DFT results

Crystal; Case; Theory; Remark; In 3d core-level binding energy shift relative to the In average in the defect-free film [eV]
InGaZnO4 in a low-density amorphous state at 5.53 g/cm³; "In atom (with a share of the trapped electrons; neighbours O at 2.11, 2.14, 2.32 and 2.47 Å; nearest metal Ga at 2.64 Å; 1.71 Å from the defect) at an O vacancy (charge 0; the missing O was bonded to 1 In and 2 Ga; nearest metals Ga at 1.6 Å, In at 1.7 Å, Ga at 2.5 Å, Zn at 3.0 Å and Ga at 3.5 Å)"; r2SCAN ΔSCF; "not checked against measurements; a learned potential made the glass"; -0.16